Within DFT (PBEsol), AlLaPtAu [No. 160] is found to have a Debye temperature from elastic constants of 193.6 K.